Computed values

| compound | system | theory | remark | reaction energy for filling the oxygen vacancy with ½N2 (charge state 0 → -1, Fermi level at the CBM, negative if favorable) [eV] | reaction energy for filling the oxygen vacancy with ½N2 (charge state +2 → -1, Fermi level at the CBM, negative if favorable) [eV] |
|---|---|---|---|---|---|
| N on O's site in amorphous InGaZnO4 | at an O site originally bonded to Zn at 1.91 Å, In at 2.16 Å, In at 2.16 Å, In at 2.29 Å | r2SCAN | a learned potential made the glass; not checked against measurements, and a related check on crystals missed; one site in one model | 0.34 | -0.18 |